Computed values

cubic AlGaPdRu (F-43m), Sn<sub>Ga</sub> center, substituted fraction x = 1/8 by DFT-PBEsol => DOS within ~0.4 eV of E<sub>F</sub> 0.406 states/eV per atom
orthorhombic Al<sub>3</sub>Ti<sub>4</sub> (Cmmm) by HISS => DOS within ~0.4 eV of E<sub>F</sub> 0.427 states/eV per atom